Task: estimate the PBEsol on rescaled r2SCAN geometries result for interstitial Ar in Al2 Pt1 in Fm-3m (Ar takes a site of Pt and pushes that atom out, under 1 bar of Ar, if no compound forms) (remark: not checked against measurements; the lowest interstitial has a host atom off its site, which may take a high barrier to reach; in the undisturbed crystal it would dissolve less, bind to vacancies much more strongly and perhaps move faster).
Answer: log10 of the solubility in Ar atoms per host atom (100 °C) -66.8, log10 of the solubility in Ar atoms per host atom (400 °C) -39.6 and log10 of the solubility in Ar atoms per host atom (800 °C) -26.9

Q: What does PBEsol on rescaled r2SCAN geometries give for interstitial Ar in N1 Zr1 in Fm-3m (Ar takes a site of N and pushes that atom out, under 1 bar of Ar, if no compound forms) (remark: not checked against measurements; the small cell strains the interstitial, raising its energy)?
A: The log10 of the solubility in Ar atoms per host atom (100 °C) is -174.7, the log10 of the solubility in Ar atoms per host atom (400 °C) is -99.8 and the log10 of the solubility in Ar atoms per host atom (800 °C) is -65.0.

Task: estimate the r2SCAN result for interstitial Ar in CoSi2 in Fm-3m (Ar takes a site of Co and pushes that atom out, under 1 bar of Ar, if no compound forms) (remark: not checked against measurements).
Answer: log10 of the solubility in Ar atoms per host atom (100 °C) -109.0, log10 of the solubility in Ar atoms per host atom (400 °C) -63.2 and log10 of the solubility in Ar atoms per host atom (800 °C) -42.0

Q: What does r2SCAN+rVV10 on rescaled r2SCAN geometries give for interstitial Ar in Al in Fm-3m (Ar takes a site of Al and pushes that atom out, under 1 bar of Ar, if no compound forms) (remark: not checked against measurements; the small cell strains the interstitial, raising its energy)?
A: The log10 of the solubility in Ar atoms per host atom (100 °C) is -117.7, the log10 of the solubility in Ar atoms per host atom (400 °C) is -67.7 and the log10 of the solubility in Ar atoms per host atom (800 °C) is -44.4.